At the rev-vdW-DF2 level, Ni(PF3)4 adsorbed on Al/Ni-terminated NiAl(110) shows an adsorbate Ni–P bond length of 2.10 angstrom and an adsorbate F–P bond length of 1.58 angstrom.
At the rev-vdW-DF2 level, Ni(PF3)4 on the Ni/Si-terminated NiSi(010) surface (b < a < c setting) (remark: the surface itself rearranges) shows an adsorbate Ni–P bond length of 2.10 angstrom and an adsorbate F–P bond length of 1.58 angstrom.